First-principles data

When monoclinic La6Ga2N (C2/m, No. 12) is calculated with r2SCAN meta-GGA, the Ga 4p PDOS per atom integrated over occupied states is 2.2, the gallium 4p band centre (filled states only, Fermi level at zero) is -1.29 eV, the N 2p PDOS per atom integrated over occupied states is 3.7 and the nitrogen 2p band centre (filled states only, Fermi level at zero) is -3.77 eV. We ran r2SCAN meta-GGA on tetragonal La2CrPd3As4 (P-4m2, No. 115) and found that its Pd 4d PDOS per atom integrated over occupied states is 9.2, its palladium 4d band centre (filled states only, Fermi level at zero) is -3.74 eV, its As 4s PDOS per atom integrated over occupied states is 1.6, its arsenic 4s band centre (filled states only, Fermi level at zero) is -11.59 eV, its As 4p PDOS per atom integrated over occupied states is 3.6 and its arsenic 4p band centre (filled states only, Fermi level at zero) is -3.84 eV. When triclinic C7H14Ag2N4S2 (P-1, No. 2) is calculated with r2SCAN+rVV10, the Ag 4d PDOS per atom integrated over occupied states is 9.8, the silver 4d band centre (filled states only, valence band top at zero) is -2.58 eV, the C 2p PDOS per atom integrated over occupied states is 2.7, the carbon 2p band centre (filled states only, valence band top at zero) is -5.23 eV, the N 2p PDOS per atom integrated over occupied states is 3.9 and the nitrogen 2p band centre (filled states only, valence band top at zero) is -5.13 eV. When C24H30F8N2O6 (P-1) is calculated with r2SCAN+rVV10, the N 2p PDOS per atom integrated over occupied states is 4.1, the nitrogen 2p band centre (filled states only, valence band top at zero) is -5.49 eV, the F 2p PDOS per atom integrated over occupied states is 5.3 and the fluorine 2p band centre (filled states only, valence band top at zero) is -6.68 eV. We ran r2SCAN meta-GGA on hexagonal Zr9Al4O3 (P63/mmc, No. 194) and found that its Zr 4d PDOS per atom integrated over occupied states is 3.0, its zirconium 4d band centre (filled states only, Fermi level at zero) is -1.95 eV, its Al 3p PDOS per atom integrated over occupied states is 2.3, its aluminum 3p band centre (filled states only, Fermi level at zero) is -3.09 eV, its O 2p PDOS per atom integrated over occupied states is 4.8 and its oxygen 2p band centre (filled states only, Fermi level at zero) is -7.10 eV. We ran r2SCAN+rVV10 on triclinic C6H8BaO10S2 (P-1, No. 2) and found that its Ba 5p PDOS per atom integrated over occupied states is 6.0, its barium 5p band centre (filled states only, valence band top at zero) is -11.14 eV, its H 1s PDOS per atom integrated over occupied states is 0.4, its hydrogen 1s band centre (filled states only, valence band top at zero) is -7.24 eV, its C 2p PDOS per atom integrated over occupied states is 2.6 and its carbon 2p band centre (filled states only, valence band top at zero) is -5.16 eV. We ran r2SCAN+U on monoclinic Mg2FeO3 (Cm, No. 8) and found that its Fe 3d PDOS per atom integrated over occupied states is 6.2, its iron 3d band centre (filled states only, valence band top at zero) is -3.43 eV, its O 2p PDOS per atom integrated over occupied states is 5.4 and its oxygen 2p band centre (filled states only, valence band top at zero) is -3.94 eV. When orthorhombic YTiGe4 (Amm2, No. 38) is calculated with r2SCAN meta-GGA, the Y 4d PDOS per atom integrated over occupied states is 2.2, the yttrium 4d band centre (filled states only, Fermi level at zero) is -2.60 eV, the Ti 3d PDOS per atom integrated over occupied states is 3.0, the titanium 3d band centre (filled states only, Fermi level at zero) is -1.83 eV, the Ge 4s PDOS per atom integrated over occupied states is 1.4 and the germanium 4s band centre (filled states only, Fermi level at zero) is -8.59 eV. When triclinic C6H15F4NS (P-1, No. 2) is calculated with r2SCAN+rVV10, the S 3p PDOS per atom integrated over occupied states is 1.9, the sulfur 3p band centre (filled states only, valence band top at zero) is -6.79 eV, the F 2p PDOS per atom integrated over occupied states is 5.3 and the fluorine 2p band centre (filled states only, valence band top at zero) is -4.86 eV. When orthorhombic C5H3ClCuN2O2 (Pbcm, No. 57) is calculated with r2SCAN+rVV10, the N 2p PDOS per atom integrated over occupied states is 3.2, the nitrogen 2p band centre (filled states only, valence band top at zero) is -6.20 eV, the H 1s PDOS per atom integrated over occupied states is 0.6, the hydrogen 1s band centre (filled states only, valence band top at zero) is -7.05 eV, the Cl 3p PDOS per atom integrated over occupied states is 5.7 and the chlorine 3p band centre (filled states only, valence band top at zero) is -1.85 eV. We ran r2SCAN+rVV10 on triclinic C17H15BrO2S (P-1, No. 2) and found that its C 2p PDOS per atom integrated over occupied states is 2.8, its carbon 2p band centre (filled states only, valence band top at zero) is -4.95 eV, its H 1s PDOS per atom integrated over occupied states is 0.7, its hydrogen 1s band centre (filled states only, valence band top at zero) is -5.56 eV, its O 2p PDOS per atom integrated over occupied states is 4.5 and its oxygen 2p band centre (filled states only, valence band top at zero) is -4.28 eV. When BaAg2As2 (I4/mmm) is calculated with r2SCAN meta-GGA, the Ba 5p PDOS per atom integrated over occupied states is 6.0, the barium 5p band centre (filled states only, Fermi level at zero) is -14.05 eV, the Ag 4d PDOS per atom integrated over occupied states is 9.8, the silver 4d band centre (filled states only, Fermi level at zero) is -5.13 eV, the As 4s PDOS per atom integrated over occupied states is 1.8 and the arsenic 4s band centre (filled states only, Fermi level at zero) is -11.26 eV. When orthorhombic La2NiCuCd4 (Amm2, No. 38) is calculated with r2SCAN meta-GGA, the Cu 3d PDOS per atom integrated over occupied states is 9.7, the copper 3d band centre (filled states only, Fermi level at zero) is -3.31 eV, the Cd 4d PDOS per atom integrated over occupied states is 9.9 and the cadmium 4d band centre (filled states only, Fermi level at zero) is -9.06 eV. When SrIr3Al2 (P6/mmm) is calculated with r2SCAN meta-GGA, the Ir 5d PDOS per atom integrated over occupied states is 8.3, the iridium 5d band centre (filled states only, Fermi level at zero) is -2.53 eV, the Al 3p PDOS per atom integrated over occupied states is 2.1 and the aluminum 3p band centre (filled states only, Fermi level at zero) is -3.75 eV. When orthorhombic ordered Ba0.5Sr1.5Pb (Pmc21, No. 26) is calculated with r2SCAN meta-GGA, the Ba 5p PDOS per atom integrated over occupied states is 6.0, the barium 5p band centre (filled states only, valence band top at zero) is -14.11 eV, the Pb 6s PDOS per atom integrated over occupied states is 1.8, the lead 6s band centre (filled states only, valence band top at zero) is -7.78 eV, the Pb 6p PDOS per atom integrated over occupied states is 4.4 and the lead 6p band centre (filled states only, valence band top at zero) is -0.89 eV. We ran r2SCAN meta-GGA on orthorhombic RhSbS (Pbca, No. 61) and found that its S 3p PDOS per atom integrated over occupied states is 4.5 and its sulfur 3p band centre (filled states only, valence band top at zero) is -3.82 eV.